First-principles data

- HfTiMoSi6 (hafnium titanium molybdenum silicide) in P2: HSE06 average DOS within approximately ±0.4 eV of the Fermi level 0.220 states/eV per atom
- AuBiTe3 (gold bismuth telluride) in Cmc21: PET-OMAD-S+D3(BJ) (machine-learned potential) highest zone-center phonon frequency of the computed cell 166.9 cm⁻¹
- Mn5Al intermetallic in Cmmm, (100) facet, 3.9 Å slab: r2SCAN (remark: doubtful) workfunction 4.63 eV
- CsICl6 in R-3m: PBEsol (remark: without LO-TO splitting) highest optical phonon frequency at Γ 279 cm⁻¹
- W2MoSe2Te4 in P-6m2, neutral antisite Se on the Te sublattice (site 1 of 2), pure-element reservoirs, 36-atom supercell: vdW-DF3-opt2 E_form -0.81 eV
- In3Cu2Co2Sb3 (indium copper cobalt antimonide) in P3m1, (11-20) facet, 8.3 Å slab: LDA (remark: doubtful: it includes the strain energy of another functional's geometry) γ_surf 1.03 J m-2
- Y2IrNi3Ga4 intermetallic in C222: PBEsol average DOS within approximately ±0.4 eV of the Fermi level 0.609 states/eV per atom
- MgOsO4 (magnesium osmium oxide), slab model of the (010) surface, approximately 13 Å in thickness, {110}-oriented in the parent tetragonal frame, selenium in place of the outermost oxygen: PBEsol (remark: doubtful: the result may have an error that comes from the set-up or the analysis) largest atomic spin magnetic moment 0.700 μ_B